gaseous IrF2(NH2)⁺, doublet, cation of: amidodifluoroiridium / PBE0-D3(BJ)//ωB97X-D3(BJ) / quartet-state electronic energy with respect to the doublet state: 0.57 eV
amorphous-phase InGaZnO4, H atom (neighbours Ga at 1.58 Å (which has 3 O), In at 2.43 Å (4 O); nearest O at 2.61 and 2.83 Å) at an O vacancy holding one H (charge +1; as H on metal; the missing O was bonded to 1 In, 1 Ga and 1 Zn; nearest metals Ga at 1.8 Å, Zn at 2.1 Å, In at 2.4 Å, Zn at 3.0 Å and Ga at 3.5 Å) / LAK on r2SCAN geometries (remark: such values missed their lab check, which had only other elements; a learned potential made the glass; includes a lasting rearrangement of the glass) / nuclear quadrupole coupling constant C_Q of ²H: 0.072 MHz / η (EFG): 0.10
gas-phase reaction Mo(CO)5(NMe3) → Mo(CO)5 + NMe3 / PBE0-D3(BJ) (remark: this method missed its lab check) / DH_298 (bond dissociation enthalpy): 126.3 kJ/mol / ΔrS(298 K, 1 bar): 157 J/(mol K)
the reactant complex of the gas-phase abstraction Al(CH3)2Cl + Cl → Al(CH2)(CH3)Cl + HCl, doublet / ωB97M-V//ωB97X-D3(BJ) (remark: not checked against measurements) / enthalpy relative to the separated reactants at 298 K: -182.2 kJ/mol